Calculated properties

Crystal & Symmetry & Case & Method & Remark & Result \\
\hline
aqueous conversion of [Ti(C6H4O2)2(OH)2]²⁻ (distorted octahedral, singlet, ligand bound by 4 phenolic O) to [Ti(C6H4O2)(C6H5O2)(OH)3]²⁻ (octahedral, singlet, ligand bound by 3 phenolic O, protonated at phenolic O) & - & balanced by liquid water; ligand, in any protonation state: catecholate & ωB97M-V/SMD//B3LYP-D4 with no outer waters & not checked against measurements & standard Gibbs energy change at 25 °C 28.4 kJ/mol \\
beta-Ga$_2$O$_3$ & C2/m, monoclinic & Ge–Ca defect pair ($\mathrm{Ge_{Ga}}$–$\mathrm{Ca_{Ga}}$), charge +1, spin 1/2, on the Ga site with 4 O at a mean 1.84 Å and the Ga site with 6 O at a mean 2.00 Å, about C1 symmetry, nucleus: Ge with 4 O at 1.73 to 1.77 Å, part of the defect, 4.85 Å from the atom with the most spin & HSE06 & - & e²qQ/h of ⁷³Ge -29.2 MHz; quadrupole asymmetry parameter 0.26; Voronoi spin population of the atom 0.000 electrons \\
polar orthorhombic (Pca21) ZrO$_2$ with N on 3.12% of the anion sites and compensating vacancies on 1.56% of the O sites & - & (001) film at +2% biaxial strain, Zr32O61N2 cell, lowest unconstrained path found for polarization reversal in 32 formula units & r2SCAN+rVV10 & not checked against measurements; the path passes a structure below both polar states & transition-state energy for polarization switching, relative to the initial polar state 18.8 meV per formula unit \\
amorphous In-Ga-Zn oxide (In:Ga:Zn = 3:1:2) & - & H on metal at an O vacancy holding two H (charge 0) & HSE06 on r2SCAN geometries & such values missed their lab check, which had only other elements; a learned potential made the glass; some sites include a lasting rearrangement of the glass & magnitude of the ²H NQCC C_Q, 16-site average 0.059 MHz; min. absolute ²H QCC (C_Q, 16 sites) 0.025 MHz; largest absolute ²H quadrupole coupling constant C_Q among 16 sites 0.091 MHz; site-to-site variation in the absolute ²H quadrupole coupling constant C_Q (1σ, 16 sites) 0.017 MHz; average of abs(C_Q) for hydrogen-2 over the 6 sites where it is bound to 2 In 0.056 MHz; mean abs(C_Q) of ²H over 3 sites coordinated by 1 In and 1 Zn 0.070 MHz \\
interstitial Ir in amorphous CaMgSi$_2$O$_6$ & - & averaged over cells with only the lowest-energy site of each counted & r2SCAN+rVV10 on r2SCAN geometries & not checked against measurements; a learned potential made the glass & triple donor level (3+/2+) above E$_v$ 1.68 eV; double donor level (2+/1+) above E$_v$ 1.88 eV; donor level (1+/0) above E$_v$ 2.36 eV; acceptor level (0/1-) above E$_v$ 2.82 eV \\
Q³ α-cristobalite SiO$_2$(101) surface (4.9 SiOH nm⁻²) & - & band of the O-H stretch of hydrogen-bonded OH bonded to Si (one mode per cell) at the reacting site before the step O-HfCl3* + H2S → O-HfCl2(SH)* + HCl (earlier: HfCl4 binds at O-H and loses Cl as HCl), 1.6 nm² surface cell & rev-vdW-DF2 & - & mean length of the bonds involved in the stretch 0.981 angstrom \\
alpha-Al$_2$O$_3$ & - & Al-site Pb, charge 0, spin 1/2, about C3 symmetry, nucleus: O with 3 Al at 1.81 to 1.94 Å and 1 Pb at 2.10 Å, 2.1 Å from the atom with the most spin, mean of 3 alike & HSE06 & - & Fermi contact hyperfine coupling a$_{iso}$ of ¹⁷O -92.4 MHz; ¹⁷O dipolar hyperfine coupling T (A∥ = a$_{iso}$ + 2T) -27.6 MHz; oxygen-17 quadrupole coupling constant (QCC) 1.98 MHz; quadrupole asymmetry parameter 0.36; Voronoi spin population of the atom 0.154 electrons; s-projected spin magnetization within the atom's PAW sphere 0.011 electrons \\
non-crystalline WO$_3$ & - & reaction W-O + H2S → W-SH + H-O of one molecule with one W-O bond, scission of a representative 2.02 Å bond, with 5 O around the attacked tungsten and 2 W subtending 170° at the leaving oxygen & r2SCAN+rVV10 & a learned potential made the glass; other bonds change too; its cells are open ones, with large voids; the attacked bond doesn't fully break & ΔZPE of reaction (vs. free molecule + bare glass) 0.15 eV \\